Simulation summary

amorphous In-Ga-Zn oxide (In:Ga:Zn = 3:2:1), O atom (bonded to 2 In and 1 Ga; 2.90 Å from the defect) at an O vacancy (charge 0; the missing O was bonded to 1 In, 1 Ga and 2 Zn; nearest metals Ga at 1.7 Å, Zn at 2.0 Å, In at 2.4 Å, Zn at 2.5 Å and Ga at 3.2 Å)
functional: HSE06 on r²SCAN geometries
remark: such values missed their lab check; a learned potential made the glass
¹⁷O quadrupolar coupling constant C_Q: 5.36 MHz

indium gallium oxide (amorphous, 1 In per 2 Ga), O atom (bonded to 1 In and 2 Ga; 2.63 Å from the defect) at an O vacancy with one H 4.3 Å away (charge +1; as H on metal; the missing O was bonded to 1 In and 2 Ga; the metals nearest to the vacant site are Ga at 1.9 Å, In at 2.0 Å, Ga at 2.3 Å, In at 2.9 Å and Ga at 3.5 Å)
functional: LAK on r²SCAN geometries
remark: such values missed their lab check; a learned potential made the glass
¹⁷O quadrupolar coupling constant C_Q: 6.23 MHz

non-crystalline In–Ga–Zn oxide with [In]:[Ga]:[Zn] = 2:3:1, O atom (bonded to 1 In and 2 Ga; 3.38 Å from the defect) at interstitial H (charge +1; as a hydroxyl; nearest metals Zn at 2.3 Å, Zn at 2.4 Å, Ga at 2.4 Å, Ga at 2.5 Å and In at 3.0 Å)
functional: HSE06 on r²SCAN geometries
remark: such values missed their lab check; a learned potential made the glass
¹⁷O quadrupolar coupling constant C_Q: 3.68 MHz